Computed values

Compound & Symmetry & System & Theory & Remark & Result \\
\hline
Zr5Zn2Sn & Fmmm & neutral Zn vacancy (site 1 of 2), 32-atom cell, from the pure elements & SevenNet-l3i5 (machine-learned potential) & - & E$_f$ 1.40 eV \\
Pd$_3$Ca$_2$Sb$_2$ & C2/m, #12 & neutral antimony monovacancy, 28-atom supercell & AM05 & - & DOS within ~0.4 eV of E$_F$ 0.402 states/eV per atom \\
RhLaBa$_2$ & P4/nmm, #129 & (1 0 0) face, film 12.3 angstroms in thickness & HISS+SOC & - & E$_{vac}$ − E$_F$ 2.36 eV \\
Sc3AuGa2 & P4/mmm & (110) surface, 4.8 Å film & DFT-LDA & doubtful & DOS within ~0.2 eV of E$_F$ 1.239 states/eV per atom \\
BaTeS$_3$ & Pnma, #62 & strontium incorporated on the barium sublattice, 1-in-8 replacement & DFT (PBEsol) & - & calculated widest band gap in the vicinity of the Fermi level 1.726 eV; calculated HOMO-LUMO energy gap ΔE$_{HL}$ 1.726 eV \\
InKCs$_2$F$_4$ & Cm, #8 & - & r2SCAN meta-GGA & - & average distance between Cs and its 6 nearest neighbours 2.987 Å; average distance between K and its 6 nearest neighbours 2.966 Å \\
NiPt$_2$Fe & I$\bar{4}$m2, #119 & (1 0 0) face, film 9.3 angstroms in thickness & EAM (force field) & - & γ$_{surf}$ 2.55 J/m2 \\
BaPdAlSi2 & I-4m2 & La substituting for Ba, 1 in 5 & WC & - & DOS within ~0.4 eV of E$_F$ 0.252 states/eV per atom \\
OsLaGe$_3$ & I4mm, #107 & tin incorporated on the germanium sublattice (6-fold site), x_Sn = 16.7% & v2-sregTM & - & DOS within ~0.4 eV of E$_F$ 0.381 states/eV per atom \\
NiPdSr$_2$As$_4$ & Pm, #6 & cadmium incorporated on the palladium sublattice, 1-in-4 replacement & BLYP & doubtful: the average over energy may be far from the value at the Fermi level itself, and can even change the other way & DOS within ~0.4 eV of E$_F$ 0.414 states/eV per atom \\
In7GaP5As3 & P3m1 & neutral P vacancy (site 3 of 5), 48-atom cell & DFT (PBEsol) & doubtful & cell spin magnetic moment 0.162 Bohr magnetons; maximum local spin moment 0.012 Bohr magnetons \\
Zr2InSn & P4/mmm & neutral Sn-on-In antisite, 32-atom cell & r2SCAN meta-GGA & - & DOS within ~0.4 eV of E$_F$ 0.500 states/eV per atom \\
MoNi8 & I4/mmm & (100) surface, 14.9 Å film & AM05 & doubtful: it includes the strain energy of another functional's geometry & γ$_{surf}$ 3.02 J/m2 \\
PbF$_3$ & Fm$\bar{3}$m, #225 & (0 0 1) face, film 13.5 angstroms in thickness & DFT-LDA & - & ionization potential 8.70 eV \\
Ag$_2$Ca$_3$Ba$_2$ & C2/m, #12 & (1 1 0) face, film 8.4 angstroms in thickness & rev-vdW-DF2 & - & DOS within ~0.2 eV of E$_F$ 0.940 states/eV per atom \\
SrN6 & Fddd & (010) surface, 11.5 Å film & DFT-LDA & - & ionization potential 5.99 eV \\
MnAl6 & Cmcm & Pt substituting for Mn, 1 in 6 & DFT-LDA & doubtful: it includes the strain energy of another functional's geometry & substitution energy -1.08 eV \\
ReSSe & I-4m2 & neutral H interstitial, 24-atom cell & EV93 & doubtful & cell spin magnetic moment 0.172 Bohr magnetons; maximum local spin moment 0.030 Bohr magnetons \\
Ni$_2$PdPt$_2$Fe$_5$ & P4mm, #99 & - & AM05 & - & DOS within ~0.4 eV of E$_F$ 0.878 states/eV per atom; spin polarization ratio near the Fermi energy -55.57 %; maximum local spin moment 2.944 Bohr magnetons \\
Ba2TiO4 & P21/c & Cs substituting for Ba (6-fold site), 1 in 8 & r2SCAN meta-GGA & - & cell spin magnetic moment 1 Bohr magnetons; maximum local spin moment 0.447 Bohr magnetons \\
AlWTa$_2$C$_2$ & P3m1, #156 & neutral tungsten monovacancy (6-fold site), 48-atom supercell & r2SCAN meta-GGA & - & mean outward NN displacement Δr around the defect -0.008 Å; largest displacement magnitude among host-lattice atoms 0.079 Å \\
La5Ga2Sn & I4/mcm & neutral Ga-on-La antisite (6-fold site), 32-atom cell, from the pure elements & DFT (PBEsol) & - & E$_f$ 0.00 eV \\
HfNiAl & P-62m & Fe substituting for Ni (6-fold site), 1 in 9 & DFT (PBEsol) & - & DOS within ~0.4 eV of E$_F$ 0.561 states/eV per atom \\
PdNbSi & P$\bar{6}$2m, #189 & (10$\bar{1}$0) face, film 3.7 angstroms in thickness & DFT (PBEsol) & - & DOS within ~0.2 eV of E$_F$ 0.688 states/eV per atom \\